Formula, Symmetry, System, Functional, Remark, "EFS(H2O dissociation, adjacent fragments, r²SCAN) [eV]"
RuSn2SrBa3O10(113), No. 36, -, DFT-r2SCAN, "on the second side of (113), O next to Ba and Sr, H to O", -1.16
rock-salt MnN, Fm-3m, (100) surface, DFT-r2SCAN, "on (100), O next to Mn, H to N", -0.01
IrRuSiP(100), No. 14, -, DFT-r2SCAN, "on (100), O next to Ir and Ru, H to P", 0.11